Computed values

r²SCAN+rVV10 run on FO2Rb5 (space group Cmcm) finished: m_e*[100] = 0.46 m_0, effective electron mass in the c direction = 0.47 m_0, electron mass parallel to the b-axis = 0.55 m_0
r2SCAN run on Co2TaTi (space group P4/mmm) finished: mean Ti Bader volume = 9.9 Å3, mean Ta Bader volume = 14.9 Å3, mean Co Bader volume = 15.4 Å3
r²SCAN+rVV10 run on AlIn2S6Y (space group C2/c) finished: ΔH_f = -1.2 eV atom⁻¹
r2SCAN run on Ga2Li2MgPd2Zn (space group P-4m2) finished: number of 4d electrons per palladium atom in filled states = 9.4, centre of gravity of the occupied Pd 4d states with respect to the Fermi energy = -3.57 eV, number of 3d electrons per zinc atom in filled states = 10, centre of gravity of the occupied Zn 3d states with respect to the Fermi energy = -7.48 eV, number of 4s electrons per gallium atom in filled states = 1.4, centre of gravity of the occupied Ga 4s states with respect to the Fermi energy = -6.71 eV
r²SCAN shifted to the HSE06 gap run on AcBa2F8Tl (space group I-4m2) finished: long-wavelength refractive index = 1.59, high-frequency dielectric constant ε_∞ = 2.54, index of refraction at 589 nm = 1.61, birefringence Δn at long wavelengths = 0.000, birefringence value (Δn) at λ = 589 nm = 0.001, Abbe's number = 55
r2SCAN run on La3Nb2N5Se2 (space group I4/mmm) finished: dE_g/dP = -15.6 meV/GPa, calculated hydrostatic deformation potential of the gap (dE_g/dlnV) = 1.77 eV, calculated V(∂E_g^dir/∂V) = 1.77 eV, B = 114 GPa
r2SCAN run on Zr2NiRhCu2In2 (space group P-4m2) finished: mean atoms-in-molecules (AIM) charge on Zr = 1.54 e, mean atoms-in-molecules (AIM) charge on Ni = -0.90 e, mean atoms-in-molecules (AIM) charge on Rh = -1.30 e, mean atoms-in-molecules (AIM) charge on Cu = -0.50 e, mean atoms-in-molecules (AIM) charge on In = 0.07 e
r²SCAN with spin–orbit coupling run on ordered Ba0.25Ca0.75S (space group P4/mmm) finished: spin splitting of the valence band = 0.00 meV, spin-splitting parameter α of the valence band = 0.00 eV Å, conduction-band spin splitting = 0.00 meV, k-linear conduction-band spin-splitting coefficient = 0.00 eV Å
HSE06 run on Dy2TmN3 (space group P-3m1) (remark: 4f levels left out) finished: calculated direct gap E_g^dir = 1.35 eV
r²SCAN+rVV10 run on AsLa4SeTe2 (space group P2/m) finished: number of 5d electrons per lanthanum atom in filled states = 2.1, number of 4f electrons per lanthanum atom in filled states = 0.2, centre of gravity of the occupied La 4f states with respect to the Fermi energy = -2.23 eV, number of 4s electrons per arsenic atom in filled states = 1.4, centre of gravity of the occupied As 4s states with respect to the Fermi energy = -10.71 eV, number of 4p electrons per arsenic atom in filled states = 3.7
r²SCAN+rVV10 run on C15H14ClCuN3O6 (space group P-1) finished: mean N Bader volume = 9.6 Å3, mean H Bader volume = 5.6 Å3, mean Cu Bader volume = 10.5 Å3, mean C Bader volume = 10.0 Å3, mean O Bader volume = 14.7 Å3, mean Cl Bader volume = 30.0 Å3
r²SCAN+rVV10 run on calcium selenide (CaSe) (space group P6_3/mmc) finished: effective hole mass parallel to the ab plane = 0.59 m_0, hole effective mass along c = 0.86 m_0
r2SCAN run on AgLa3Pd (space group C2/m) finished: NN Ag–Ag separation = 2.81 Å, NN Pd–Pd separation = 2.81 Å, La–Pd nearest-neighbor distance = 2.85 Å
r2SCAN run on Y6Ir5Au (space group Immm) finished: imaginary dielectric function ε_2 (interband only) at 0.5 eV = 83, imaginary dielectric function ε_2 (interband only) at 0.75 eV = 57, imaginary dielectric function ε_2 (interband only) at 1 eV = 38, imaginary dielectric function ε_2 (interband only) at 1.25 eV = 24, imaginary dielectric function ε_2 (interband only) at 1.5 eV = 16, imaginary dielectric function ε_2 (interband only) at 2 eV = 9.1
r2SCAN run on Hf8C3N3S2 (space group P-3m1) finished: D(E_F) with spin-orbit interaction = 0.26 per eV per atom, atomization energy per atom with SOC = 7.22 eV atom⁻¹
r²SCAN+U run on CuF7Na2V (space group Pnma) finished: VBM offset between the two spin channels = 1.17 eV, opposite-spin CBM relative to the overall CBM = 2.31 eV